Calculated properties

According to GGA-PBE, CdSeO<sub>4</sub> (space group No. 63) has a volume of 15.1 Å3/atom.